With rev-vdW-DF2//r2SCAN+rVV10, we obtain for the reaction O-H* + Si(nPr)Cl3 → O-SiCl3* + C3H8 (first ligand exchange) on a-SiO₂ with 4.1 OH/nm² (1.45 nm² cell) (remark: not checked against measurements; one patch of a glass that a learned potential made) an adsorption energy before reaction (negative if bound) of -0.74 eV, a reaction energy from separated reactants to separated products of -1.30 eV, a reaction energy ΔE, separated reactants → adsorbed products (before desorption) of -1.58 eV and an energy of desorption of the gaseous product of 0.28 eV. Calculations on a (001) superlattice of rutile TiO2 and SiO2 (3 and 3 cation planes in turn, stress-free, space group Amm2) with r2SCAN+rVV10 (remark: not checked against measurements) yield an ECN of Si of 5.8, a largest Si displacement magnitude u_max from ideal positions of 0.10 Å and a largest O displacement magnitude u_max from ideal positions of 0.21 Å. Calculations on [Co(C₃H₆NO₂)(H₂O)₄]⁺(aq) (octahedral, quartet, ligand bound by 1 amine N and 1 carboxyl O; ligand, in any protonation state: L-alaninate) with ωB97M-V/SMD//B3LYP-D4 with no outer waters yield a Co charge in Knizia's intrinsic atomic orbital scheme of 1.41 e, an intrinsic atomic orbital charge on the L-alaninate ligand of -0.74 e, a mean IAO partial charge on the H₂O ligands of 0.08 e, an IAO charge on the most positive H of 0.434 e and an atomic spin population of cobalt of 2.78. Calculations on the reaction CH2CHCH* + O* → CHCHCH* + OH* on Rh(211) with harmonic transition-state theory on rev-vdW-DF2 (remark: this method missed its lab check on barriers) yield a log10 of the forward rate constant in site⁻¹ s⁻¹ at 200 °C and unit coverages of 2.7, a log10 of the forward rate constant in site⁻¹ s⁻¹ at 300 °C and unit coverages of 4.4, a log10 of the forward rate constant in site⁻¹ s⁻¹ at 400 °C and unit coverages of 5.7 and a log10 kb (s⁻¹ per site, unit coverages) at 300 °C of 0.9. With PBEsol ΔSCF on r2SCAN+rVV10 geometries, we obtain for an Al atom (bonded to 2 C and Cl, and to Si and Ti of the surface) of intact adsorbed AlMe2Cl on clean C54-TiSi₂(001) (coverage 0.64 per nm²) (remark: not checked against measurements; the thin slab distorts; the surface is metastable, as it has a lower form; at best metastable, as a reacted form is lower) an Al 2p3/2 core-electron binding energy shift (ΔCEBE) relative to Al attached to 2 C and Cl in an isolated (CH3)2AlCl molecule, once the adsorbate-free surface's work function is added of -3.21 eV. With RPBE//r2SCAN+rVV10, we obtain for hexamethyldisilazane adsorbed on bare TiN(100) (1.16 nm² cell) (remark: not checked against measurements) a non-dissociative adsorption energy (negative if bound) of 0.81 eV. With DFT (r2SCAN), we obtain for an O atom (neighbours Ga at 1.88 Å (which has 4 O), Ga at 1.93 Å (5 O), Zn at 1.97 Å (3 O); 3.16 Å from the defect) at an O vacancy (charge +1; the missing O was bonded to 4 Zn; nearest metals Zn at 1.7 Å, Zn at 1.7 Å, Zn at 2.2 Å, Zn at 3.2 Å and Zn at 3.3 Å) in amorphous gallium zinc oxide with an atomic Ga:Zn ratio of 1:2 (remark: not checked against measurements; a learned potential made the glass; the structure isn't a minimum in HSE06; this form is never the stable one in HSE06) an isotropic hyperfine interaction constant of the ¹⁷O nucleus of -41.7 MHz, a ¹⁷O hyperfine tensor eigenvalue closest to zero of -34.2 MHz, an intermediate-magnitude ¹⁷O A-tensor principal component of -34.4 MHz and a ¹⁷O HFC tensor principal value of greatest magnitude of -56.7 MHz. Calculations on an In atom (neighbours O at 2.03, 2.14, 2.14 and 2.23 Å; H at 1.86 Å; nearest metal Ga at 3.12 Å; 1.86 Å from the defect) at an O vacancy holding one H (charge +1; as H on metal; the missing O was bonded to 3 In; nearest metals In at 2.0 Å, In at 2.2 Å, In at 2.2 Å, Ga at 3.0 Å and Zn at 3.1 Å) in In-Ga-Zn oxide (amorphous, 4:2:3 metal atomic ratio) with DFT (r2SCAN) (remark: such values missed their lab check, which had only other elements; a learned potential made the glass) yield a C_Q(¹¹⁵In) of 240 MHz and a quadrupolar asymmetry parameter ηQ of 0.63. Calculations on the gas-phase reaction e + BH → B⁺ + H + 2e with r2SCAN-D4//ωB97X-D3(BJ) (remark: not checked against measurements) yield a thermochemical threshold Eth(0 K) of 12.05 eV. Calculations on silicon oxidation by aqueous H₂SO₅ in the cluster approximation (Si-Si bond of SiH(SiH₃)₂-SiH₃) (3 further explicit waters, etchant at 1 mol/L, its parts already together, one-step oxidation) with ωB97M-V/C-PCM//B3LYP-D4 (remark: this method missed its lab check; probably too high, as this functional overestimates saddles with a long O-O bond) yield a Gibbs energy of the transition state relative to the separated reactants (2 Si-O bonds form, Si-Si breaks, O-O breaks and 2 H transfers, 25 °C) of 143.9 kJ/mol. Calculations on the gas-phase dissociation TaCl2(OMe)⁺ → TaCl(OMe) + Cl⁺ with ωB97M-V//ωB97X-D3(BJ) (remark: not checked against measurements; a ground state's spin is unsure; spin-contaminated) yield an energy of dissociation at 0 K of 10.70 eV. With rev-vdW-DF2//r2SCAN+rVV10, we obtain for the reaction Hf(dmae)2* + 2 Cl* → Hf vacancy + HfCl2(dmae)2(g) (dmae = 2-dimethylaminoethoxide) at a top Hf atom (originally bonded to 4 O and 3 Cl) on chlorinated monoclinic HfO2(-111), with 9.2 Cl per nm² (1.31 nm² cell) (remark: not checked against measurements; includes the strain of a crowded layer; may include a rearrangement of the surface) an etch product desorption energy of 1.78 eV. Calculations on an In atom (neighbours O at 2.14, 2.16, 2.19, 2.20 and 2.20 Å; H at 1.92 Å; nearest metal In at 3.12 Å; 1.92 Å from the defect) at an O vacancy holding one H (charge -1; as H on metal; the missing O was bonded to 3 In and 1 Ga; nearest metals In at 2.1 Å, In at 2.3 Å, Ga at 2.4 Å, In at 2.6 Å and Ga at 3.7 Å) in amorphous InGaZnO4 with DFT (r2SCAN) (remark: not checked against measurements; a learned potential made the glass; metals trap two of the electrons, and in HSE06 such forms are almost never as stable as charge +1; without the cell's charged background, about 0.2 eV higher per unit of positive charge; with the core hole its sign may differ) yield an In 1s XPS binding energy shift (initial-state approximation) referenced to the mean of all In sites in the defect-free film of -0.14 eV and a change in the atom's initial-state In 1s binding energy on introducing the defect of 0.28 eV. Calculations on the aqueous cleavage of the Si-N bond of Si(NH2)3-NHSi(NH2)3 (a cluster model of silicon nitride) by water (helped by H3PO4) (3 further explicit waters, etchant at 1 mol/L, associative path) with ωB97M-V/C-PCM//B3LYP-D4 (remark: this method missed its lab check) yield a reactant-complex free energy at 25 °C, referenced to the free reactants of -15.5 kJ mol⁻¹, a ΔG‡(TS1) vs. separated reactants (Si–O formation, 25 °C) of 20.1 kJ mol⁻¹, a ΔG of the first intermediate (adduct) vs. separated reactants at 25 °C of -2.2 kJ mol⁻¹, a ΔG of the second intermediate vs. separated reactants (adduct, 25 °C) of -21.6 kJ mol⁻¹, a relative Gibbs energy of the third transition state (hydrogen transfer, 25 °C, separated reactants = 0) of 3.1 kJ mol⁻¹ and a G(INT3, adduct) − G(separated reactants) at 25 °C of -40.1 kJ mol⁻¹. With transition-state theory on optB88-vdW//r2SCAN+rVV10, we obtain for the reaction N-H* + Ru(chd)(CO)3 → N-Ru(CO)3(chd·H)* (with further changes of bonds; Ru(chd)(CO)3 = tricarbonyl(1,3-cyclohexadiene)ruthenium) on AlN(0001) with a mixed 3:1 NH₂:NH₃ termination, one group on every top Al atom (1.00 nm² cell, gas at 10 Pa) (remark: r2SCAN+rVV10 missed its lab check on sticking probabilities; the polar slab has an unscreened field; with estimated vibrations) a log10 of the rate constant from the adsorbed state in s⁻¹ at 250 °C of -10.5. Calculations on an N atom (bonded to 2 C and Sn; one of 4 alike) of gaseous tetrakis(ethylmethylamido)tin (Sn(NEtMe)4) (isolated molecule) with PBEsol ΔSCF on r2SCAN+rVV10 geometries yield a N 1s core ionization energy (vacuum-level reference, calibrated using one measured peak) of 403.29 eV and an EB(N 1s) − EB(N 1s of N bonded to 3 H in gas-phase NH₃) of -2.23 eV.